Simulation summary

Task: estimate the MACE-MPA-0 (machine-learned potential) result for Pd5 Si2 Y2 [#123].
Answer: formation energy -0.94 eV/atom

Q: What does HISS give for the Mn_V defect (site 1 of 2) in Cr5 V3 [#65] (1 of 12 replaced)?
A: The density of states within about 0.4 eV of the Fermi level is 0.462 states/eV per atom.

Task: estimate the HSE06 result for the Mg_Ca defect in K2NiF4-type calcium orthosilicate [#139] (1 of 10 replaced) (remark: doubtful: it includes the strain energy of another functional's geometry).
Answer: substitution energy 1.87 eV

Q: What does PBEsol give for the (010) surface of LuWO4 [P2/c] (11.0 Å film)?
A: The density of states within about 0.2 eV of the Fermi level is 0.594 states/eV per atom.